| Crystal | Symmetry | System | Functional | Seebeck coefficient at 600 K (doping 1e+18 per cm³) [μV/K] | Seebeck coefficient at 600 K (doping 1e+19 per cm³) [μV/K] | Seebeck coefficient at 600 K (doping 1e+20 per cm³) [μV/K] | Seebeck coefficient at 600 K (doping 1e+21 per cm³) [μV/K] |
|---|---|---|---|---|---|---|---|
| cubic S$_3$SeZn$_4$ | #215 | hole carriers | r2SCAN + SOC | 657 | 460 | 271 | 118 |
| orthorhombic O$_{12}$Sr$_4$Ti$_3$Zr | #47 | electrons as charge carriers | r2SCAN + SOC | -704 | -506 | -311 | -133 |